Computed values

When TiAl$_3$Co$_2$Cu$_4$ (Amm2, No. 38) is calculated with MACE-MPA-0 (machine-learned potential), the E$_{form}$ is -0.4 eV atom⁻¹.
We ran PBEsol on Ti$_2$NbC$_2$N (I4mm, No. 107) and found that its E$_{form}$ is -1.2 eV atom⁻¹.
When Ba$_2$Pt$_3$Zn$_6$ (P$\bar{6}$2m, No. 189) is calculated with r2SCAN, the E$_{form}$ is -0.5 eV atom⁻¹.
We ran HSE06 on linzhiite (FeSi$_2$) (remark: doubtful: it includes the strain energy of another functional's geometry) and found that its E$_{form}$ is 0.0 eV atom⁻¹. Measurements on FeSi2 (P4/mmm) find a formation enthalpy of -77.8 kJ/mol (tetragonal).
When Ag$_2$HfCl$_6$ (P$\bar{3}$1m, No. 162) is calculated with r2SCAN+D3(BJ), the E$_{form}$ is -1.5 eV atom⁻¹.
We ran PBEsol on La$_2$RuAlO$_6$ (R$\bar{3}$, No. 148) and found that its E$_{form}$ is -2.8 eV atom⁻¹.
When Cs$_2$SnCl$_6$ (P$\bar{3}$m1, No. 164) is calculated with PBEsol, the E$_{form}$ is -1.6 eV atom⁻¹.
We ran OFR2 on HfPd$_2$Cu (Pmmn, No. 59) (remark: doubtful: it includes the strain energy of another functional's geometry) and found that its E$_{form}$ is -0.6 eV atom⁻¹.
When spinel Mg$_2$VO$_4$ is calculated with BEEF-vdW (remark: doubtful: it includes the strain energy of another functional's geometry), the E$_{form}$ is -2.6 eV atom⁻¹.
We ran HSE06 on Ba$_2$OHI (C2/m, No. 12) and found that its E$_{form}$ is -1.9 eV atom⁻¹.
When Hf$_3$MoS$_4$Te$_2$Se$_2$ (Cm, No. 8) is calculated with MS1 (remark: doubtful: it includes the strain energy of another functional's geometry), the E$_{form}$ is -1.0 eV atom⁻¹.
When Mg$_2$PbF$_6$ (P$\bar{3}$1m, No. 162) is calculated with SevenNet-0+D3(BJ) (machine-learned potential), the E$_{form}$ is -3.1 eV atom⁻¹.
We ran r2SCAN on YZn$_3$N$_3$ (P6$_3$/mmc, No. 194) and found that its E$_{form}$ is -0.6 eV atom⁻¹.
When MgRuRhSi (F-43m) is calculated with HSE06 (remark: doubtful: it includes the strain energy of another functional's geometry), the E$_{form}$ is -0.8 eV atom⁻¹.
When Ti$_4$GeC$_2$Bi (P$\bar{6}$m2, No. 187) is calculated with r2SCAN+SOC (remark: doubtful: it includes the strain energy of another functional's geometry), the E$_{form}$ is -0.7 eV atom⁻¹.
We ran HSE06 on BeZn$_3$S$_4$ (I$\bar{4}$2m, No. 121) and found that its E$_{form}$ is -1.0 eV atom⁻¹.
We ran SevenNet-l3i5 (machine-learned potential) on SrMgTiPt$_2$ (I$\bar{4}$m2, No. 119) and found that its E$_{form}$ is -0.8 eV atom⁻¹.
We ran r2SCAN on Ba$_2$Co$_3$O$_5$ (Immm, No. 71) (remark: doubtful: it includes the strain energy of another functional's geometry) and found that its E$_{form}$ is -1.8 eV atom⁻¹.
We ran PBEsol on HfV$_2$MoO$_{10}$ (Pmn2$_1$, No. 31) and found that its E$_{form}$ is -2.5 eV atom⁻¹.
When Ti6CoRu7Al2 (C2) is calculated with PBEsol, the E$_{form}$ is -0.8 eV atom⁻¹.
When orthorhombic LaInO3 (Pnma) is calculated with TM (remark: doubtful: it includes the strain energy of another functional's geometry), the E$_{form}$ is -2.7 eV atom⁻¹.
When Ga$_7$N$_2$P$_5$ (I$\bar{4}$m2, No. 119) is calculated with LDA (remark: doubtful: it includes the strain energy of another functional's geometry), the E$_{form}$ is -0.3 eV atom⁻¹.
We ran PET-MAD-S 1.6 (machine-learned potential) on CaMg$_2$Cu$_2$ (I4/mmm, No. 139) and found that its E$_{form}$ is -0.1 eV atom⁻¹.
We ran OFR2 on K2SrCd2O4 (C2/m) (remark: doubtful: it includes the strain energy of another functional's geometry) and found that its E$_{form}$ is -1.6 eV atom⁻¹.